Computed values

(11 11 1̄)/(115) asymmetric tilt interface between two fcc Ir grains in the Σ3 misorientation about [11̄0] by DFT (r2SCAN) (remark: may include another fault beside the boundary) -> d_min(Ir-Ir) 2.57 Å